Calculated properties

Sr2Sn(OH)8 (P21/c); r²SCAN; formation energy per atom -1.70 eV per atom
Ca3Au3Sn2 (Cmcm, No. 63); r²SCAN; formation energy per atom -0.73 eV per atom
LaIrGeSi (Cmcm); r²SCAN; formation energy per atom -1.01 eV per atom
CaYPt2 (P4/mmm); r²SCAN; formation energy per atom -1.14 eV per atom
CaPt2B (P6222, No. 180); r²SCAN; formation energy per atom -0.87 eV per atom
Pt12Sn3Bi (P4/mmm, No. 123); r²SCAN; formation energy per atom -0.28 eV per atom
EuPtSn (Pnma, No. 62); r²SCAN; formation energy per atom -1.02 eV per atom
Y3CrSe6 (Pnnm, No. 58); r²SCAN; formation energy per atom -1.83 eV per atom